Computed values

According to HSE06, Rh3SbZn2 (P-3m1) (+3% [11-20] uniaxial strain) has a volume per atom of 14.6 A^3/atom.
According to HSE06, CHfSbTa (P63mc) (at the lattice parameters of HfZrCSb) has a calculated E_gap of 0.00 eV.
At the r2SCAN level, AgSScSe (R-3m) (remark: without LO-TO splitting) shows an ω_max(Γ) of 306 cm-1.
At the vdW-DF3-opt1 level, F2H5N (Imm2) shows a ΔEf of -1.15 eV atom⁻¹. In the lab, F2H5N (solid, Pmna) shows a formation enthalpy of -191.9 kcal/mol (single crystal, 298 K).